Relaxed structures from a DFT study of Be on Ga's site next to F on O's site in Ga2O3 (C2/m); at a 4-fold site of Ga and a 3-fold site of O

They can include metastable forms, forms that only their symmetry keeps from distorting, and reference structures, such as a clean host or a free molecule. Many lattices were held, and may come from another functional. Learned potentials proposed many of the starting structures, and made any amorphous part.

A supercell with the defect (1 Be, 1 F, 31 Ga and 47 O atoms, charge +1, net moment 1 μB), relaxed in r2SCAN:
80
Lattice="-7.5171 -1.5199 5.6388 -6.1283 7.5996 -0.0022 -4.7395 -7.5996 -5.6432" pbc="T T T"
O -8.841 -3.044 -5.297
Ga -6.932 -6.079 -4.588
Ga -6.951 -3.062 -4.614
O -5.027 -6.069 -4.283
O -11.16 -1.517 -4.257
Ga -4.049 -4.542 -3.982
Ga -10.158 -3.03 -3.973
Ga -10.176 0.006 -3.972
O -7.3 -7.601 -3.416
O -7.312 -4.554 -3.434
O -7.305 -1.499 -3.447
O -9.688 -6.103 -2.192
O -9.693 -3.03 -2.197
O -3.605 -1.484 -2.193
O -9.698 -0.002 -2.207
O -9.696 3.066 -2.221
Ga -6.801 -4.524 -1.67
Ga -12.948 -3.058 -1.691
Ga -6.863 -1.458 -1.672
Ga -6.813 4.457 -1.659
Ga -12.946 0.02 -1.643
O -11.96 -4.581 -1.372
O -5.842 -2.975 -1.381
O -11.949 1.543 -1.366
Be -6.802 1.583 -1.427
O -5.904 2.886 -1.371
O -11.987 -1.525 -1.329
O -5.925 0.148 -1.277
Ga -10.054 -4.552 -1.057
Ga -9.996 1.536 -1.072
Ga -10.067 -7.605 -1.018
Ga -3.924 -3.029 -1.047
Ga -10.068 -1.513 -1.043
Ga -3.892 0.015 -1.012
O -8.159 -4.543 -0.37
O -14.299 -3.054 -0.382
O -8.174 -1.509 -0.356
O -8.09 1.527 -0.417
O -8.162 4.561 -0.362
O -14.275 0.002 -0.27
O -2.014 -0.009 -0.34
O -10.212 3.031 0.336
O -10.189 -6.105 0.387
O -10.223 -3.036 0.365
O -16.329 -1.494 0.382
O -4.086 -1.507 0.351
O -10.233 0.006 0.35
O -4.073 1.51 0.365
Ga -14.442 -1.583 0.973
Ga -8.346 0.022 0.99
Ga -14.43 1.59 0.992
Ga -8.303 3.028 0.996
Ga -8.327 -3.027 1.055
Ga -8.321 6.074 1.05
O -6.369 -0.004 1.223
O -12.562 -4.546 1.361
O -6.411 -3.049 1.372
O -12.569 1.51 1.397
O -6.404 3.044 1.397
O -12.592 -1.509 1.458
Ga -11.539 3.026 1.647
Ga -11.561 -3.035 1.664
Ga -5.398 -1.547 1.67
Ga -11.553 0.003 1.673
Ga -5.398 1.538 1.672
O -8.689 -4.57 2.203
O -8.651 -1.5 2.193
O -8.658 1.511 2.177
O -8.699 4.544 2.188
F -14.756 -0.02 2.423
O -11.065 -0.02 3.442
O -11.104 3 3.43
O -11.091 6.081 3.448
Ga -8.208 -1.558 3.978
Ga -8.237 1.502 3.969
O -7.217 -0.017 4.23
O -13.357 4.504 4.261
Ga -11.506 1.49 4.59
Ga -11.456 4.526 4.573
O -9.566 1.512 5.279

A supercell with the defect (1 Be, 1 F, 31 Ga and 47 O atoms, charge +1, net moment 1 μB), relaxed in HSE06:
80
Lattice="-7.5171 -1.5199 5.6388 -6.1283 7.5996 -0.0022 -4.7395 -7.5996 -5.6432" pbc="T T T"
O -8.833 -3.047 -5.29
Ga -6.92 -6.078 -4.58
Ga -6.945 -3.073 -4.62
O -5.017 -6.069 -4.275
O -11.144 -1.516 -4.262
Ga -4.047 -4.541 -3.983
Ga -10.157 -3.032 -3.977
Ga -10.173 0.006 -3.969
O -7.281 -1.502 -3.453
O -7.27 -7.602 -3.413
O -7.287 -4.556 -3.432
O -9.715 -6.106 -2.203
O -9.712 -3.025 -2.198
O -3.64 -1.479 -2.191
O -9.724 0 -2.2
O -9.727 3.072 -2.217
Ga -6.792 -4.532 -1.67
Ga -12.937 -3.06 -1.692
Ga -6.898 -1.495 -1.677
Ga -6.809 4.464 -1.657
Ga -12.938 0.017 -1.641
Be -6.851 1.623 -1.467
O -11.962 -4.58 -1.364
O -5.855 -2.979 -1.373
O -11.957 1.539 -1.354
O -5.913 2.898 -1.356
O -11.993 -1.526 -1.325
O -5.958 0.144 -1.269
Ga -10.056 -4.551 -1.071
Ga -10.001 1.54 -1.068
Ga -10.07 -7.604 -1.022
Ga -3.929 -3.025 -1.042
Ga -10.079 -1.51 -1.037
Ga -3.839 0.013 -1.004
O -8.164 -4.541 -0.386
O -14.3 -3.056 -0.399
O -8.187 -1.509 -0.362
O -8.105 1.542 -0.419
O -8.164 4.564 -0.371
O -14.273 0.003 -0.269
O -1.993 -0.01 -0.346
O -10.215 3.038 0.349
O -10.181 -6.105 0.398
O -10.224 -3.034 0.378
O -16.318 -1.488 0.395
O -4.074 -1.502 0.36
O -10.23 0.006 0.369
O -4.062 1.502 0.371
Ga -14.434 -1.601 0.95
Ga -8.336 0.026 1.001
Ga -14.422 1.612 0.972
Ga -8.298 3.027 0.998
Ga -8.331 -3.018 1.066
Ga -8.307 6.07 1.058
O -6.357 -0.005 1.166
O -12.555 -4.548 1.359
O -6.408 -3.045 1.367
O -12.571 1.51 1.395
O -6.395 3.043 1.395
O -12.596 -1.508 1.454
Ga -11.55 3.029 1.645
Ga -11.571 -3.033 1.663
Ga -5.411 -1.535 1.656
Ga -11.563 0.002 1.672
Ga -5.412 1.525 1.656
O -8.665 -4.567 2.203
O -8.626 -1.496 2.201
O -8.63 1.513 2.182
O -8.669 4.544 2.19
F -14.747 -0.019 2.502
O -11.103 -0.027 3.443
O -11.126 2.994 3.427
O -11.121 6.082 3.44
Ga -8.182 -1.554 3.978
Ga -8.229 1.504 3.972
O -7.218 -0.011 4.25
O -13.355 4.504 4.265
Ga -11.515 1.483 4.589
Ga -11.457 4.519 4.559
O -9.564 1.51 5.271

A supercell with the defect (1 Be, 1 F, 31 Ga and 47 O atoms, charge +1, net moment 1 μB), relaxed in PBEsol:
80
Lattice="-7.5171 -1.5199 5.6388 -6.1283 7.5996 -0.0022 -4.7395 -7.5996 -5.6432" pbc="T T T"
O -8.841 -3.041 -5.296
Ga -6.946 -6.081 -4.599
Ga -6.948 -3.049 -4.603
O -5.035 -6.073 -4.273
O -11.164 -1.512 -4.279
Ga -4.046 -4.549 -3.983
Ga -10.165 -3.028 -3.978
Ga -10.174 0.006 -3.98
O -7.309 -7.597 -3.419
O -7.312 -4.553 -3.432
O -7.299 -1.498 -3.446
O -9.678 -6.093 -2.187
O -9.687 -3.033 -2.205
O -3.584 -1.493 -2.202
O -9.678 0 -2.215
O -9.686 3.062 -2.218
Ga -6.796 -4.518 -1.667
Ga -12.942 -3.051 -1.686
Ga -6.82 -1.403 -1.664
Ga -6.819 4.44 -1.66
Ga -12.932 0.022 -1.65
O -11.962 -4.581 -1.375
O -5.842 -2.968 -1.381
O -11.964 -1.521 -1.366
O -5.896 0.156 -1.36
O -11.94 1.547 -1.368
O -5.894 2.881 -1.354
Be -6.717 1.518 -1.309
Ga -10.053 -4.556 -1.053
Ga -9.982 1.529 -1.064
Ga -10.069 -7.611 -1.034
Ga -3.93 -3.025 -1.047
Ga -10.048 -1.511 -1.042
Ga -3.982 0.021 -1.043
O -8.154 -4.546 -0.368
O -14.293 -3.056 -0.382
O -8.16 -1.511 -0.354
O -8.073 1.523 -0.387
O -8.167 4.555 -0.361
O -14.276 -0.001 -0.309
O -2.051 -0.01 -0.344
O -10.213 0.011 0.347
O -10.214 3.032 0.337
O -10.198 -6.102 0.376
O -10.217 -3.045 0.356
O -16.33 -1.506 0.372
O -4.105 -1.512 0.353
O -4.09 1.519 0.37
Ga -8.327 -3.034 1.05
Ga -14.429 -1.57 0.98
Ga -8.315 0.015 1.015
Ga -14.431 1.564 0.987
Ga -8.314 3.025 1.006
Ga -8.342 6.084 1.035
O -12.553 -4.552 1.355
O -6.416 -3.051 1.368
O -12.558 -1.51 1.383
O -6.412 -0.004 1.393
O -12.561 1.507 1.386
O -6.409 3.044 1.388
Ga -11.547 3.025 1.644
Ga -11.559 -3.035 1.658
Ga -5.426 -1.53 1.673
Ga -11.544 0 1.669
Ga -5.42 1.518 1.682
O -8.687 -4.585 2.202
O -8.691 -1.52 2.203
O -8.693 1.52 2.196
O -8.697 4.55 2.188
F -14.778 -0.003 2.282
O -11.031 -0.004 3.433
O -11.109 3.008 3.43
O -11.079 6.066 3.449
Ga -8.235 -1.566 3.986
Ga -8.233 1.496 3.978
O -7.238 -0.032 4.278
O -13.372 4.496 4.267
Ga -11.493 1.491 4.592
Ga -11.46 4.534 4.582
O -9.568 1.517 5.287

A supercell with the defect (1 Be, 1 F, 31 Ga and 47 O atoms, charge +1, net moment 1 μB), relaxed in RPBE:
80
Lattice="-7.5171 -1.5199 5.6388 -6.1283 7.5996 -0.0022 -4.7395 -7.5996 -5.6432" pbc="T T T"
O -8.855 -3.04 -5.31
Ga -6.96 -6.083 -4.588
Ga -6.96 -3.054 -4.598
O -5.049 -6.073 -4.257
O -11.178 -1.515 -4.263
Ga -4.05 -4.548 -3.983
Ga -10.159 -3.026 -3.974
Ga -10.178 0.004 -3.978
O -7.362 -7.6 -3.402
O -7.363 -4.553 -3.424
O -7.35 -1.501 -3.438
O -9.631 -6.096 -2.19
O -9.64 -3.034 -2.211
O -3.533 -1.49 -2.208
O -9.633 -0.006 -2.227
O -9.64 3.065 -2.232
Ga -6.799 -4.517 -1.67
Ga -12.95 -3.057 -1.695
Ga -6.823 -1.401 -1.667
Ga -6.817 4.445 -1.66
Ga -12.945 0.023 -1.64
O -11.954 -4.587 -1.389
O -5.834 -2.966 -1.396
O -11.965 -1.524 -1.373
O -5.894 0.164 -1.38
O -11.934 1.546 -1.378
Be -6.751 1.521 -1.438
O -5.89 2.877 -1.372
Ga -10.043 -4.557 -1.06
Ga -3.92 -3.025 -1.059
Ga -10.044 -1.513 -1.052
Ga -9.967 1.528 -1.084
Ga -10.065 -7.607 -1.034
Ga -3.98 0.022 -1.048
O -8.143 -4.544 -0.354
O -14.284 -3.058 -0.37
O -8.057 1.522 -0.415
O -8.155 4.561 -0.352
O -8.149 -1.515 -0.345
O -14.266 0.002 -0.261
O -2.045 -0.009 -0.329
O -10.228 -3.046 0.343
O -4.119 -1.51 0.341
O -10.223 0.011 0.329
O -10.222 3.032 0.317
O -10.2 -6.108 0.378
O -16.334 -1.499 0.374
O -4.1 1.52 0.361
Ga -14.435 -1.581 0.995
Ga -8.318 0.022 1.001
Ga -14.434 1.577 1.008
Ga -8.316 3.022 0.992
Ga -8.356 6.083 1.048
Ga -8.334 -3.028 1.059
O -12.564 -4.548 1.365
O -6.42 -3.05 1.388
O -12.566 -1.508 1.41
O -6.419 -0.006 1.402
O -12.566 1.51 1.415
O -6.416 3.046 1.399
Ga -11.531 3.028 1.646
Ga -11.552 -3.035 1.661
Ga -5.417 -1.53 1.683
Ga -11.532 0.002 1.67
Ga -5.417 1.518 1.683
O -8.737 -4.576 2.213
O -8.738 -1.511 2.205
O -8.735 1.521 2.186
O -8.75 4.543 2.19
F -14.799 0.004 2.42
O -10.984 -0.004 3.429
O -11.056 3.01 3.425
O -11.024 6.073 3.451
Ga -8.247 -1.563 3.983
Ga -8.244 1.494 3.966
O -7.233 -0.03 4.265
O -13.361 4.504 4.254
Ga -11.489 1.492 4.585
Ga -11.449 4.538 4.574
O -9.56 1.517 5.295
